First-principles data

DFT-HSE06 gives Au1 N1 Zr3 (Pm-3m) a bulk modulus B$_{0}$ of 174 GPa.

GLLB-SC gives CaGeP2 (I-42d) a calculated smallest direct gap of 2.481 eV.